Calculations on WMoGe2Si2 (110) (P4/mmm) (6.9 Å slab) with PBEsol yield a surface energy of 2.21 J/m².

Calculations on gamma-zirconium monohydride (101) (P42/mmc) (5.4 Å slab) with WC (remark: doubtful: it includes the strain energy of another functional's geometry) yield a surface energy of 1.69 J/m².

Calculations on SrAuZnSi2 (100) (I-4m2) (8.5 Å slab) with HSE06 (remark: doubtful: it includes the strain energy of another functional's geometry) yield a surface energy of 0.95 J/m².

Calculations on Y4AgZn (110) (P4/mmm) (7.5 Å slab) with r2SCAN yield a surface energy of 0.99 J/m².

With MACE-MPA-0 (machine-learned potential), we obtain for the (100) surface of Cu2InAlS2Se2 (C2) (8.3 Å film) a surface energy of 0.78 J/m².

With PET-OMAD-S (machine-learned potential), we obtain for Nb2Te3 (010) (P21/m) (7.2 Å slab) a surface energy of 0.77 J/m².

With r2SCAN, we obtain for the (100) surface of SrRuIrGa2 (I-4m2) (8.5 Å film) a surface energy of 1.53 J/m².

With PBEsol, we obtain for MgZrCo (001) (Cmcm) (11.9 Å slab) a surface energy of 1.69 J/m².

Calculations on AgIn4 (001) (I4/m) (7.3 Å slab) with PET-OMat-S (machine-learned potential) (remark: doubtful: the cell's symmetry or starting geometry may have kept it from a lower structure) yield a surface energy of 0.24 J/m².

Calculations on LaAuZnAs2 (11-20) (P3m1) (8.6 Å slab) with rev-vdW-DF2 (remark: doubtful: it includes the strain energy of another functional's geometry) yield a surface energy of 0.79 J/m².

With LAK, we obtain for SrGaSiH (11-20) (P3m1) (8.3 Å slab) (remark: doubtful: it includes the strain energy of another functional's geometry) a surface energy of 0.84 J/m².

With PET-MAD-S 1.6 (machine-learned potential), we obtain for the (110) surface of Ru2CuAl3 (P4/mmm) (8.6 Å film) a surface energy of 2.14 J/m².

With HSE06, we obtain for Cs3K2AuAs2 (11-20) (R-3m) (6.0 Å slab) (remark: doubtful: it includes the strain energy of another functional's geometry) a surface energy of 0.19 J/m².

Calculations on the (110) surface of WPt4 (I4/m) (4.4 Å film) with PBEsol yield a surface energy of 2.57 J/m².

With r2SCAN+rVV10, we obtain for anti-NiAs-type rhodium monoboride (10-10) (8.7 Å slab) (remark: doubtful: it includes the strain energy of another functional's geometry) a surface energy of 2.91 J/m².

With PET-MAD-S 1.6 (machine-learned potential), we obtain for Ti3Cu2 (110) (I4/mmm) (6.5 Å slab) a surface energy of 2.05 J/m².